Q: What does PET-MAD-S 1.6 (machine-learned potential) give for SiGe (space group Pmma)?
A: The V/N is 21.4 A^3/atom.

Q: What does PBE+SOC give for NbN (space group Fm-3m, no. 225)?
A: The density of states N(E) averaged over approximately E_F ± 0.2 eV is 0.503 states/eV per atom.

Task: estimate the SevenNet-0 (machine-learned potential) result for Sr2Ca2Bi2O (space group Imm2, no. 44).
Answer: E_f -1.50 eV/atom

Task: estimate the LDA result for Se (space group C2/m) (at 1 GPa) (remark: doubtful).
Answer: density of states N(E) averaged over approximately E_F ± 0.2 eV 0.158 states/eV per atom